## tetragonal CaPd₂O₄ (I4₁/a, No. 88)
r²SCAN results
atomic volume: 12.1 Å³/atom

## monoclinic La₂(CN₂)₃ (C2/c, No. 15)
r²SCAN results
ε_∞ (r2SCAN): 4.39

## monoclinic RbAg₃Te₂ (C2/m, No. 12)
r²SCAN+rVV10 results
formation enthalpy: -0.45 eV/atom

## triclinic Ag₂CuAsO₄ (P1, No. 1), Ta substituting for Ag
the study of a defect (r²SCAN, against HSE06's band edges) results
E_f(defect) at E_F = (E_V + E_C)/2 for the most favorable chemical potentials: 4.13 eV